Computed values

r2SCAN meta-GGA run on Au6SnSb [Pmm2] finished: density of states within about 0.2 eV of the Fermi energy = 0.304 states/eV per atom
DFT (PBEsol) run on C15 Laves phase Pd2Ba (remark: doubtful) finished: density of states within about 0.2 eV of the Fermi energy = 0.211 states/eV per atom
r2SCAN meta-GGA run on Al2Nb2CN3 [Cmmm] finished: density of states within about 0.2 eV of the Fermi energy = 0.242 states/eV per atom
DFT-LDA run on Fe3CoPtNi [P4mm] finished: density of states within about 0.2 eV of the Fermi energy = 1.065 states/eV per atom, spin polarisation in the vicinity of the Fermi level = -72.27 %, highest spin magnetic moment among all atomic sites = 2.789 μ_B
DFT (PBEsol) run on InLi2As [P63/mmc], external pressure of 2 GPa finished: density of states within about 0.2 eV of the Fermi energy = 0.393 states/eV per atom
DFT (PBEsol) run on TaSi [Cmmm] finished: density of states within about 0.2 eV of the Fermi energy = 0.410 states/eV per atom, average band velocity magnitude at EF = 8.327 10⁵ m/s
LAK run on Pt2MoNb [Pm], biaxially strained by +2% in the (001) plane, cell otherwise fixed finished: density of states within about 0.2 eV of the Fermi energy = 0.820 states/eV per atom
DFT-LDA run on TiIn2MnO6 [P-6m2], -3% strain along [11-20], no Poisson relaxation (remark: doubtful: the average over energy may be far from the value at the Fermi level itself, and can even change the other way) finished: density of states within about 0.2 eV of the Fermi energy = 0.341 states/eV per atom, spin polarisation in the vicinity of the Fermi level = -21.72 %